{"formula": "intermetallic Mg4Pt2PdAu", "sg": "R-3m", "case": "Ga-on-Pt substitution (Ga(Pt)), substitution level 1/8", "xc": "hybrid DFT (HSE06)", "density of states within about 0.4 eV of the Fermi level [states/eV per atom]": 0.280}